compound  symmetry  method  remark  top optical phonon [cm⁻¹]
Pd5IrAg2  P2/m  PBEsol  without LO-TO splitting  233